baddeleyite-type hafnia, interstitial W atom (W(i)), total magnetic moment 0 μB for q = 0 and 1 μB for q = -1
functional: HISS
remark: the spin is unsure; a lower electronic state was found; such barriers missed their lab check, and real ones can be far lower
classical barrier to electron trapping by the defect in charge state 0, from configuration-coordinate curves: 0.18 eV

4H-silicon carbide [No. 186], P–C defect pair (P(C)–C(i)), at the h site of C, total magnetic moment 1 μ_B for q = 0 and 0 μ_B for q = -1
functional: DFT (r2SCAN)
remark: from an extrapolated curve; such barriers missed their lab check, and real ones can be far lower
classical hole capture barrier at charge -1 from the configuration coordinate diagram: 1.84 eV

cubic yttria [No. 206], N substitutional on O (NO), M_tot = 1 μ_B at q = +4, M_tot = 2 μ_B at q = +3, metastable state at q = +3
functional: DFT (r2SCAN)
remark: it has rearranged away from the named sites; one charge is never the lowest (negative U); a lower electronic state was found; the host also self-traps holes; such barriers missed their lab check, and real ones can be far lower
classical hole capture barrier at charge +3 from the configuration coordinate diagram: 0.34 eV
E_b (Marcus), hole capture, q = +3: 0.29 eV

HfZrO4 [Pc], S on O's site, on the O site with 1 Hf + 2 Zr neighbours at a mean 2.11 Å, net spin 0 μB at charge 0 and 1 μB at charge -1, in a metastable form at charge 0
functional: DD-r²SCAN
remark: from an extrapolated curve; such barriers missed their lab check, and real ones can be far lower
classical barrier to electron trapping by the defect in charge state 0, from configuration-coordinate curves: 0.00 eV
ΔE_b for e⁻ capture (Marcus), initial charge state 0: 0.01 eV

GaN (gallium(III) nitride), Si–vacancy defect pair (SiGa–VGa), total magnetic moment 1 μB for q = -1 and 0 μB for q = -2
functional: HISS
remark: from an extrapolated curve; such barriers missed their lab check, and real ones can be far lower
classical hole capture barrier at charge -2 from the configuration coordinate diagram: 1.05 eV

β-gallium(III) oxide [No. 12], S substitutional on O (SO), O site, CN = 3 (Ga), d_avg = 1.91 Å, M = 0 μB (q = +2), 1 μB (q = +1)
functional: hybrid DFT (HSE06)
remark: a lower electronic state was found; one charge is never the lowest (negative U); one vibration describes it poorly; the host also self-traps holes; such barriers missed their lab check, and real ones can be far lower
classical hole capture barrier at charge +1 from the configuration coordinate diagram: 0.10 eV

zinc-blende ZnSe [F-43m], Ag on Zn's site, net spin 1 μB at charge 0 and 0 μB at charge -1
functional: DFT (r2SCAN)
remark: from an extrapolated curve; such barriers missed their lab check, and real ones can be far lower
classical hole capture barrier at charge -1 from the configuration coordinate diagram: 0.10 eV

Si (silicon), Al–C defect pair (Al(Si)–C(i)), M_tot = 1 μ_B at q = 0, M_tot = 0 μ_B at q = -1, metastable state at q = 0
functional: DFT (r2SCAN)
remark: such barriers missed their lab check, and real ones can be far lower
classical barrier to electron trapping by the defect in charge state 0, from configuration-coordinate curves: 0.21 eV
ΔE_b for e⁻ capture (Marcus), initial charge state 0: 0.19 eV
E_b (Marcus), hole capture, q = -1: 0.38 eV

tetragonal rutile stannic oxide, C substitutional on O (CO), M_tot = 0 μ_B at q = +4, M_tot = 1 μ_B at q = +3, metastable state at q = +3
functional: DD-r²SCAN
remark: it has rearranged away from the named sites; one charge is never the lowest (negative U); the same atoms are lower as another defect; an unsure charge correction; from an extrapolated curve; such barriers missed their lab check, and real ones can be far lower
classical barrier to electron trapping by the defect in charge state +4, from configuration-coordinate curves: 0.01 eV
ΔE_b for e⁻ capture (Marcus), initial charge state +4: 0.00 eV
E_b (Marcus), hole capture, q = +3: 0.99 eV

alpha-Al2O3, aluminum-site bismuth, N↑ − N↓ equivalent to 0 μB at q = +2 and 1 μB at q = +1
functional: hybrid DFT (HSE06)
remark: such barriers missed their lab check, and real ones can be far lower
classical hole capture barrier at charge +1 from the configuration coordinate diagram: 0.31 eV
E_b (Marcus), hole capture, q = +1: 0.20 eV

rutile TiO2 [P42/mnm], Mn on Ti's site, net spin 4 μB at charge +1 and 3 μB at charge 0
functional: hybrid DFT (HSE06)
remark: the same atoms are lower as another defect; depends on the cell's size; the host also self-traps holes; from an extrapolated curve; such barriers missed their lab check, and real ones can be far lower
classical hole capture barrier at charge 0 from the configuration coordinate diagram: 0.15 eV
E_b (Marcus), hole capture, q = 0: 0.15 eV

MgO (magnesia), Ni substitutional on Mg (NiMg), total magnetic moment 1 μB for q = +1 and 2 μB for q = 0
functional: DFT (r2SCAN)
remark: from an extrapolated curve; such barriers missed their lab check, and real ones can be far lower
classical hole capture barrier at charge 0 from the configuration coordinate diagram: 0.04 eV
E_b (Marcus), hole capture, q = 0: 0.06 eV